{"compound": "AlAs", "space_group": "#216", "system": "As recoil, PKA coordinated by 4 Al, 144-atom supercell, 0 K, recoil direction [-0.2 -1 -0.57], 29° from the direction to a bonded neighbor, impact parameter 1.2 Å with the Al atom 2.1 Å ahead", "method": "r2SCAN molecular dynamics", "maximum kinetic energy of any atom other than the PKA at a recoil energy of 6.91 eV [eV]": 2.0, "maximum kinetic energy of any atom other than the PKA at a recoil energy of 8.29 eV [eV]": 2.4, "maximum kinetic energy of any atom other than the PKA at a recoil energy of 9.95 eV [eV]": 2.8, "maximum kinetic energy of any atom other than the PKA at a recoil energy of 11.9 eV [eV]": 3.4, "maximum kinetic energy of any atom other than the PKA at a recoil energy of 14.3 eV [eV]": 4.0, "maximum kinetic energy of any atom other than the PKA at a recoil energy of 17.2 eV [eV]": 4.8}